Computed values

According to DFT-LDA, BaCaAl7Ga [#3] (remark: doubtful: it includes the strain energy of another functional's geometry) has a mixing enthalpy with respect to Cmmm BaCaAl8 and Cmmm BaCaGa8 of 4.431 meV per atom.